Simulation summary

| Compound | Space group | System | Method | Remark | Result |
|---|---|---|---|---|---|
| ZrNi5B2 | Immm | (100)-oriented surface, t_film = 8.4 Å | r2SCAN | - | surface energy 2.6 J m-2 |
| La3Co2Ga3 | C2/m | (010)-oriented surface, t_film = 10.9 Å | rMS-RPBEl | doubtful: it includes the strain energy of another functional's geometry | surface energy 1.3 J m-2 |
| Pt5SSe8Te | P3m1 | neutral Pt vacancy (site 1 of 5), 45-atom cell | r²SCAN+D3(BJ) | - | mean outward NN displacement Δr around the defect 0.067 Å; maximum host-atom displacement 0.275 Å |
| CoCuAl | F-43m | Zn substituting for Cu, 1 in 8 | PBEsol | - | a-axis lattice constant 5.480 Å; average bond length at the dopant site (8 nearest neighbors) 2.407 Å; change in average atomic volume 0.852 % |
| Sc3Ru2Al | P4/mmm | (110)-oriented surface, t_film = 6.9 Å | HSE06 | - | work function φ 4.2 eV |
| Ba3Si2As4 | C2/c | (001) surface, 6.5 Å film | PBEsol | doubtful: this method may have relaxed the cell to another structure than the given one | electron affinity 3.2 eV |
| Au2In2SnBi | Cm | - | r²SCAN+SOC | - | average DOS within approximately ±0.4 eV of the Fermi level 0.394 states/eV per atom |
| SrPt2SnAs | P21/m | (010) surface, 8.9 Å film | rMS-RPBEl | - | work function φ 3.8 eV |
| Y2TeS | P63/mmc | (11-20) surface, 10.0 Å film | vdW-DF2 | - | average DOS within approximately ±0.2 eV of the Fermi level 0.764 states/eV per atom |
| La2Pd6BSn | C2/m | Kr_i^{0} center, simulation box of 30 atoms | r2SCAN | - | average DOS within approximately ±0.4 eV of the Fermi level 0.430 states/eV per atom |
| BeZnSiGeAs4 | I-4 | - | PBEsol | doubtful | total (electronic + ionic) dielectric constant 14 |
| AsP | P2/m | - | rMGGAC | - | average DOS within approximately ±0.2 eV of the Fermi level 0.109 states/eV per atom |
| Si7C4Ge3 | P1 | Li_i^{0} center, simulation box of 28 atoms | PBEsol | - | average DOS within approximately ±0.4 eV of the Fermi level 0.179 states/eV per atom |
| Hf2TiVO8 | Pmmm | Vac_O^{0} center (next to 2 Hf and 1 V), 36 atoms per supercell, pure elements as reference | r2SCAN | doubtful | E_form 5.2 eV |
| YLuGe2O7 | C2 | - | r2SCAN | - | computed max. energy gap near E_F 4.552 eV; computed electronic gap between occupied and empty levels 4.552 eV |
| PtNiCu3 | Imm2 | (110)-oriented surface, t_film = 6.3 Å | EAM (force field) | - | surface energy 2.0 J m-2 |
| MoGeO4 | I41md | (110)-oriented surface, t_film = 6.8 Å | PBEsol | - | net magnetization 0.0 μ_B/atom |
| Cs2As3 | Fmmm | Pb_As center (site 2 of 2), sublattice concentration 1/18 | HSE06 | - | a-axis lattice constant 9.879 Å; lattice parameter b 10.56 Å; c 16.13 Å; average bond length at the dopant site (2 nearest neighbors) 2.667 Å; change in average atomic volume 2.188 % |
| Be4FeSi | F-43m | Mn_Fe center, sublattice concentration 1/8 | r2SCAN | - | computed max. energy gap near E_F 0.786 eV; computed electronic gap between occupied and empty levels 0.000 eV |
| Co4PtNi8 | C2/m | (110)-oriented surface, t_film = 9.6 Å | HSE06 | - | average DOS within approximately ±0.2 eV of the Fermi level 0.204 states/eV per atom; spin polarisation in the vicinity of the Fermi level 7.43 %; max. atomic spin moment m_s 2.304 μ_B |
| VMo | Fd-3m | (111)-oriented surface, t_film = 10.5 Å | r2SCAN | - | work function φ 3.8 eV |
| Ti3Ir2NiInAl2 | Amm2 | (010)-oriented surface, t_film = 12.5 Å | r2SCAN | - | nearest-neighbor distance averaged over all atoms 2.529 Å; z_max − z_min of the slab's atomic positions 10.96 Å; shortest interatomic distance 2.418 Å |
| CrBr2 | P42/mnm | (001) surface, 9.4 Å film | vdW-DF-cx | doubtful: it includes the strain energy of another functional's geometry | surface energy 0.7 J m-2 |
| Cs6AlSb3 | P21/m | (010)-oriented surface, t_film = 12.9 Å | r2SCAN | - | electron affinity 1.6 eV |